DFT (r2SCAN) run on antipolar Pbca phase of ZrO2 with Y and Nb substituted on 6.25% and 6.25% of the cation sites, respectively, epitaxially strained to the (001) plane of the polar phase at -2% biaxial strain, in its own lowest-energy orientation, single Zr28Y2Nb2O64 SQS (remark: not checked against measurements) finished: ΔE relative to the polar Pca2_1 film = -35.2 meV per formula unit
r2SCAN+rVV10 run on a free-standing (001) film of 6 cation layers cut from polar orthorhombic (Pca21) HfO2, polar axis c, with 2 HF taken up on each face per 26 Å² cell, faces named by its polarization as cut (remark: not checked against measurements; the film left that phase as it relaxed, and what it became depends on the search; sensitive to the arrangement of H; the k-mesh can miss a band edge) finished: surface ionization energy at the positive end of the polarization = 6.77 eV, E_vac − E_VBM at the negative polar surface = 6.42 eV, electron affinity (positive polarization face) = 2.04 eV, E_vac − E_CBM at the negative polar face = 1.70 eV, calculated bandgap (counting any surface states) = 4.73 eV
CCSD(T)//PBE0-D3(BJ) run on gas-phase reaction NbO(NMe2)3 → Nb(O)H(NMe2)2 + MeN=CH2 (remark: not checked against measurements) finished: one-step enthalpic barrier at 298 K = 189.3 kJ mol⁻¹
PBEsol on rescaled r2SCAN geometries run on cubic NiSi2 (nickel disilicide) (No. 225), suspended 0.81 nm diameter [110]-oriented nanowire, 15 atoms per unit cell, composition Ni5Si10 (remark: not checked against measurements; run without spin, though it may be magnetic) finished: energy per atom relative to the bulk crystal at 0 K = 0.698 eV per atom, excess energy normalized by the nominal surface area at 0 K = 1.73 J/m2
HSE06 ΔSCF on r2SCAN+rVV10 geometries run on clean surface of InGaZnO4 in the amorphous phase, surface Zn atom (bonded to 3 O, and to F of the adsorbate; 1.8 Å below the adsorbate-free surface's top heavy atom) beside intact adsorbed ClF3, coverage = 0.86/nm2 (remark: its lab check passed, but had no case like this; one small patch, and a learned potential made the glass; partly dissociated, with a bond stretched by over 18%; its calibration, in a metal, may not carry over; at best metastable, as a reacted form is lower) finished: Zn 2p3/2 XPS peak position on a binding-energy scale zeroed at the adsorbate-free surface's vacuum level and calibrated with one measured line = 1027.82 eV
PBE0-D3(BJ)//ωB97X-D3(BJ) run on Pt(CO)2(OH2) → Pt(CO)(OH2) + CO (gas phase) (remark: not checked against measurements) finished: bond cleavage energy at 0 K = 1.09 eV
DFT (LDA) run on B1 MgO with 4 substitutional Be on the Mg sublattice per 16-formula-unit supercell, 1 SQS cell, (111) film, biax. strain -2%, sp. gr. P1, a_pc ≤ b_pc ≤ c_pc (remark: the same calculation in PBEsol on the r2SCAN+rVV10 structure missed its lab check; for one orientation of the dopants) finished: electronic dielectric constant along a = 3.14, high-frequency dielectric constant along b = 3.13, optical dielectric constant along the c axis = 3.14
hybrid DFT (HSE06) run on polar orthorhombic (Pca21) ZrO2 with Lu on 6.25% of the cation sites and Ta on 6.25% of the cation sites, stress-free, one quasi-random Zr28Lu2Ta2O64 cell (remark: not checked against measurements) finished: Hill average of the bulk modulus, K_H = 204 GPa, arithmetic mean of the Voigt and Reuss shear moduli = 107 GPa
r2SCAN+rVV10//rev-vdW-DF2 run on the reaction Ru(C6H6)(chd)* → Ru(chd)* + C6H6* on Ru(0001) precovered with 1.3 chd per nm², 1.59 nm² cell, chd: 1,3-cyclohexadiene (remark: the same calculation in rev-vdW-DF2 missed its lab check on clean surfaces' barriers; the search may have missed a lower arrangement of the layer; the path may rise further; only an estimate, as no saddle converged) finished: activation barrier relative to the adsorbed reactant = 0.87 eV
DFT (PBEsol) run on tetragonal Hf0.5Zr0.5O2 (P42/nmc) whose cation sites are 6.25% Gd and 3.12% Ti and whose O sites are 1.56% vacant for charge compensation, zero stress, one Zr15Hf14Gd2TiO63 special quasirandom structure (SQS) (remark: not checked against measurements) finished: smallest pseudocubic lattice constant = 5.080 Å, second-longest pseudocubic lattice parameter = 5.081 Å, longest pseudocubic lattice parameter = 5.150 Å
hybrid DFT (HSE06) run on zinc-blende silicon carbide, interstitial boron (B_i) (remark: a lower state may be missing; this method missed its lab check) finished: maximum stable charge state = 3 e, lowest thermodynamically stable charge state = 0.00 e
r2SCAN+rVV10 run on amorphous porous organosilicate (SiCOH) with a 2:3 molar ratio of methyl groups to silicon (Si27C18O45H54 structural model), reaction Si-O + HCl → Si-Cl + H-O of one molecule with one Si-O bond, search over bonds of this kind, lowest result (remark: barely checked against measurements; the glass is a bond-switching model; probably about 0.2 eV too low, to judge by coupled cluster on molecules; a higher saddle may lie on the way) finished: transition-state energy relative to the gas-phase molecule and pristine glass = 0.85 eV